Computed values

Compound, Space group, Case, Method, Remark, Result
clean (0001) facet of Ru, -, "inhibitor layer of hexanethiol (bound by HexSH → C6H13S* + ½ H2), 1.57 nm² supercell", optB88-vdW//r2SCAN+rVV10, r2SCAN+rVV10 missed its lab check on layers' densities and losses, saturation coverage (until sites run out or further molecules gain over 2.0 eV less than the first) 5.7 molecules per nm²
hexagonal La2O3, -, vanadium on the La site, DD-RSH-CAM, this method missed its lab check on levels, zero phonon line (hole capture at charge 0) 3.30 eV; relaxation energy (hole capture at charge 0) 1.56 eV; mean phonon energy (hole capture at charge 0) 73 meV; lower bound on the Huang Rhys factor (hole capture at charge 0) 21.4; classical barrier to nonradiative capture (hole capture at charge 0) 0.49 eV; emission peak if radiative (hole capture at charge 0) 1.74 eV
interstitial O2 in amorphous In-Zn-O (In:Zn = 5:1), -, "at a site beside a void where it rests at charge 0 as a triplet O2 molecule, with O bonded to In at 2.37 Å, In at 2.44 Å, and O bonded to no metal", DD-PBE0, "a learned potential made the glass; not checked against measurements, and a related check on crystals missed; one site in one model", transition level below conduction band (0/-2) 0.32 eV
amorphous SiO2 film surface with an areal OH density of 4.1/nm², -, "isopropoxodimethylaluminium adsorbed on a full inhibitor layer of (dimethylamino)trimethylsilane (bound by SiMe3(NMe2) + H* → SiC3H9* + C2H7N; 2.8 per nm²), less one molecule per cell,, 1.45 nm² surface unit cell, gas-phase pressure of 10 Pa", transition-state theory on ωB97M-V//r2SCAN+rVV10, not checked against measurements; one patch of a glass that a learned potential made; the slab has a lower form; with estimated vibrations, "log10 of the equilibrium fractional coverage by the intact molecule, ignoring reactions (250 °C) -4.8"
zinc-blende GeSi, F-43m, "V on Si's site, ordered model, charge -1, 2 unpaired electrons, no free-carrier scattering, 1e20 defects/cm³, 300 K, relaxation-time approximation", HSE06 (partly with r2SCAN force constants) + T-matrix and Boltzmann transport, "the same calculation in r2SCAN missed its lab check on dopants that give free carriers; leaves out scattering by the defect's spin or reorientation; from a small supercell, whose images affect the defect strongly; the real, disordered material conducts heat much less well", phonon frequency (below which 50% of the heat is carried) 1.4 THz; phonon mean free path (below which 50% of the heat is carried) 750 nm
"clean, 2×1-reconstructed (001) face of silicon", -, "band of the umbrella of GeH3 bonded to Ge (one mode per cell) at the reacting site after the step GeH4(g) → GeH3* + H* (at neighbouring atoms of two dimers in one row (bare Ge and bare Ge)), cell area 2.4 nm²", rev-vdW-DF2, the product may have lower forms, harmonic wavenumber 736 cm-1
bare rutile TiO2(110), -, surface O atom (bonded to 3 Ti; 1.1 Å below the surface's top heavy atom; one of 12 alike), HSE06 ΔSCF on r2SCAN+rVV10 geometries, -, "core-level O 1s binding energy (from the vacuum level, calibrated to one measured line) 536.21 eV; core-level O 1s binding-energy shift (relative to the substrate's own line) 0.07 eV"
"fluorinated β-Ga2O3(010), with 2.9 terminal F and 8.7 bridging F per nm²", -, surface Ga atom (bonded to 5 O and F; 2.9 Å below the surface's top heavy atom; one of 4 alike), r2SCAN ΔSCF on r2SCAN+rVV10 geometries, "its lab check passed, but had no case like this; the surface is metastable, as it has a lower form; its calibration, in a metal, may not carry over", "core-level Ga 2p3/2 binding energy (from the vacuum level, calibrated to one measured line) 1124.67 eV"
H2(a) → 2 H(a) over Rh(111) predosed with O to 7.9 atoms/nm², -, surface cell area 1.01 nm², optB88-vdW//rev-vdW-DF2, not checked against measurements; the search may have missed a lower arrangement of the layer, reaction energy (each species adsorbed separately) -0.17 eV
Ta, "Im-3m, no. 229", "O_i, O absorbed from O2 gas into its preferred site, coordinated to 6 Ta", RPBE on rescaled r2SCAN geometries, the same calculation in r2SCAN missed its lab check on heats of solution, solution energy (without zero-point energy) -3.27 eV; solution energy (with zero-point energy from r2SCAN) -3.24 eV
amorphous InGaZnO4 of low density (5.53 g/cm³), -, "In atom (with a share of the trapped electrons; neighbours O at 2.07, 2.22, 2.32, 2.58 and 2.60 Å; nearest metal Ga at 2.69 Å; 1.82 Å from the defect) at an O vacancy (charge 0; the missing O was bonded to 2 In and 1 Ga; nearest metals Ga at 1.2 Å, In at 1.8 Å, In at 2.6 Å, Ga at 3.3 Å and Zn at 3.6 Å)", r2SCAN ΔSCF, not checked against measurements; a learned potential made the glass, core-level In 3d binding-energy shift (relative to its element's mean in the defect-free film) -0.47 eV
aqueous-phase scission of the aluminum–nitrogen bond in Al(OH)2(H2O)-NHAl(OH)2(H2O) (a molecular model for AlN) by the F⁻ ion, -, "with 3 extra explicit water molecules and 1 M etchant, route where the new group first attaches to the metal", ωB97M-V/SMD//B3LYP-D4, "this method missed its lab check; the change with temperature is unreliable; the metal has fewer neighbors than in many solids, so may react far more easily than its film; the metal may hold too few waters; ωB97M-V's barriers on metals are below measured ones; forms with a further bridge, which can be much lower, were left out", "Gibbs energy barrier at 80 °C (largest rise from the reactants or any minimum reached first) 52.1 kJ/mol; log10 of the Eyring rate per bond in s⁻¹ (80 °C, 1 mol/L of etchant) 5.2"
non-crystalline In–Ga–Zn oxide with [In]:[Ga]:[Zn] = 1:1:2, -, "O atom (bonded to 1 Ga and 2 Zn; 3.22 Å from the defect) at interstitial H (charge +1; as a hydroxyl; nearest metals Ga at 2.4 Å, Ga at 2.6 Å, In at 2.8 Å, Zn at 3.1 Å and In at 3.3 Å)", r2SCAN meta-GGA, "not checked against measurements; a learned potential made the glass; without the cell's charged background, about 0.2 eV higher per unit of positive charge; with the core hole its sign may differ", initial-state O 1s binding-energy shift (relative to its element's mean in the defect-free film) -0.43 eV; initial-state O 1s binding-energy shift (relative to the same atom without the defect) 0.08 eV
"amorphous SiO2 (OH/Si = 1/6, modeled as Si36O75H6)", -, "reaction Si-OH + HF → Si-F + H2O of one molecule with one Si-OH bond, at one 1.6 Å bond picked for a low product, with the attacked Si bonded to 4 O, and the leaving O to 1 H and 1 Si at an angle of 118° to the bond, in the product", r2SCAN+rVV10, the glass is a bond-switching model, distance from the attacked Si to the molecule's F 1.58 Å
CH3CH(CH3)O on Ti5Si3(0001) with mixed Si/Ti termination, -, surface cell area 1.44 nm², optB88-vdW//rev-vdW-DF2, not checked against measurements; its magnetic state may differ from rev-vdW-DF2's; the program warned about an electronic state, "mean formation energy per adsorbate (2.8 per nm², against CH4(g), H2O(g) and H2(g)) -0.46 eV; mean formation energy per adsorbate (3.5 per nm², against CH4(g), H2O(g) and H2(g)) -0.28 eV; mean formation energy per adsorbate (4.2 per nm², against CH4(g), H2O(g) and H2(g)) -0.12 eV; mean formation energy per adsorbate (4.9 per nm², against CH4(g), H2O(g) and H2(g)) 0.07 eV; mean formation energy per adsorbate (5.6 per nm², against CH4(g), H2O(g) and H2(g)) 0.32 eV"
isolated system of one neutral rubidium atom and one neutral platinum atom, -, "zero of energy at infinitely separated atoms, lowest electronic state obtained", scalar-relativistic ωB97M-V, not checked against measurements, interaction energy (0.35 Å apart) 9806.0 eV; interaction energy (0.4 Å apart) 6757.4 eV; interaction energy (0.45 Å apart) 4758.1 eV; interaction energy (0.5 Å apart) 3376.6 eV; interaction energy (0.6 Å apart) 1797.3 eV; interaction energy (0.7 Å apart) 1037.9 eV
wurtzite GaN, "P63mc, no. 186", "Ru_i, charge +2, atom: Ga with 4 N at 1.82 to 2.09 Å and 1 Ru at 2.30 Å, 2.3 Å from the defect", PBEsol ΔSCF on r2SCAN geometries, "such values missed their lab check, which had only other elements", core-level Ga 2p binding-energy shift (relative to the perfect crystal) 1.26 eV
"Ge(001)-2×1, otherwise covered with H, at −3.0% in-plane strain", -, "reaction Cl* + H* → HCl(g) (recombinative desorption; both atoms leave one Ge atom) with both atoms from the first of two neighbouring top atoms that aren't dimerised (GeH-Cl and GeH-H), 2.41 nm² surface cell", transition-state theory on RPBE//r2SCAN+rVV10, r2SCAN+rVV10 missed its lab check on barriers, log10 of the rate constant of crossing the barrier in s⁻¹ (300 °C) 0.7; log10 of the rate constant of crossing the barrier in s⁻¹ (400 °C) 2.7; log10 of the rate constant of crossing the barrier in s⁻¹ (500 °C) 4.1
gas-phase ion-pair formation e⁻ + ZrCl(NMe2)2 → ZrCl(NMe2)⁺ + NMe2⁻ + e⁻, -, -, ωB97M-V//ωB97X-D3(BJ), not checked against measurements, thermochemical threshold energy at 0 K 9.69 eV
one Mg atom on free-standing monolayer 1H-WSe2 with one Se vacancy in the upper face, -, -, r2SCAN+rVV10, this method missed its lab check; the top is a crossing of two electronic states, energy relative to the free atom (at the transition state for passing through) 2.97 eV; energy relative to bulk Mg (at the transition state for passing through) 4.78 eV; energy relative to an adatom on the pristine sheet (at the transition state for passing through) 3.24 eV
rutile SnO2, P42/mnm, "Au on Sn's site, charge +1, atom: Sn with 6 O at 2.05 to 2.09 Å, 3.2 Å from the defect", r2SCAN meta-GGA, -, Bader charge of Sn (ground state) 2.58 e; change in the Bader charge of Sn (from the perfect crystal) 0.00 e
W((CH3)3CN)2 adsorbed on Si-terminated tetragonal WSi2(112), -, -, RPBE//rev-vdW-DF2, the same calculation in rev-vdW-DF2 missed its lab check, "formation energy (against W(s), CH4(g), NH3(g) and H2(g)) 7.16 eV"
W(110) with adsorbed BH3 and no other surface species or termination layer, -, associative (non-dissociative) adsorption at 0.88 nm⁻², r2SCAN+rVV10, this method missed its lab check, adsorption energy (against half a free B2H6 molecule) -2.36 eV
wurtzite Al0.75Sc0.25N with Gd on 4.17% of the cation sites, -, "stress-free, one quasi-random Al34Sc12Gd2N48 cell, single domain", r2SCAN+rVV10, not checked against measurements, elastic constant C11 312 GPa; elastic constant C12 146 GPa; elastic constant C13 128 GPa; elastic constant C33 244 GPa; elastic constant C44 99 GPa
"2H-MoSe2:P (P63/mmc, [P] = 6.7×10²⁰ cm⁻³, 2.08% of Se sites)", -, "ordered uncharged dopants in a bulk layered crystal, r2SCAN+rVV10-optimized lattice of the undoped material, spin-orbit effects ignored", LAK on r2SCAN+rVV10 geometries, the same calculation in HSE06 missed its lab check; the sampled k-points may miss some valleys, optical effective mass of the holes 1.03 m_e; unscreened plasma energy 0.948 eV
amorphous Al2O3 with 7.2 OH per nm², -, "MoCl5 adsorbed on a full inhibitor layer of benzotriazole (bound by benzotriazole + OH* → C6H4N3* + H2O; 3.6 per nm²), 1.11 nm² cell", transition-state theory on optB88-vdW//r2SCAN+rVV10, not checked against measurements; one patch of a glass that a learned potential made; the slab has a lower form; with estimated vibrations, Arrhenius activation energy of molecular desorption (400 °C) 0.71 eV; log10 of the rate constant of molecular desorption in s⁻¹ (250 °C) 9.7; log10 of the rate constant of molecular desorption in s⁻¹ (400 °C) 11.2; log10 of the rate constant of molecular desorption in s⁻¹ (550 °C) 12.2
gas-phase dissociative electron attachment e⁻ + InMe2(SMe) → InMe2 + SMe⁻, -, -, B2GP-PLYP-D3(BJ)//ωB97X-D3(BJ), not checked against measurements, thermochemical threshold energy at 0 K 1.40 eV
reaction Ni(Me-amd)* → Ni* + Me-amd* on Ni(111), -, "Me-amd: N,N'-dimethylacetamidinate", RPBE//rev-vdW-DF2, this method puts whole depositions too far uphill, reaction energy (each species adsorbed separately) 0.19 eV
(10-14) MgCl2, -, "reaction Mg* + 2 Cl* + C2H6(g) → Mg vacancy + MgCl(C2H5)(g) + HCl(g) at a top Mg atom (originally bonded to 5 Cl), 1.56 nm² surface cell", RPBE//r2SCAN+rVV10, r2SCAN+rVV10 missed its lab check on which materials etch, overall reaction energy per atom removed 4.23 eV
gas-phase dissociation Ni(EtCp)F → Ni(EtCp) + F, -, -, r2SCAN-D4//ωB97X-D3(BJ), not checked against measurements, bond dissociation energy at 0 K 5.60 eV
"layered hexagonal ZnO alloyed with Mg (50% of the cation sublattice), flat layers imposed", -, "in-plane lattice fixed to that of wurtzite (0001) at +2% biaxial strain, one Zn24Mg24O48 special quasirandom structure", DFT-LDA, not checked against measurements, energy relative to the wurtzite film 71.1 meV per formula unit
macedonite (TiPbO3), -, "S_O, Wyckoff 1b site, 1-fold coordinated by Ti, mean neighbour distance 1.76 Å", DD-RSH-CAM, -, "distance from the S atom to its nearest neighbour, O (charge +6) 1.50 Å; displacement of the S atom from the lattice site (charge +6) 2.08 Å; distance from the S atom to its nearest neighbour, Ti (charge 0) 2.28 Å; displacement of the S atom from the lattice site (charge 0) 0.05 Å"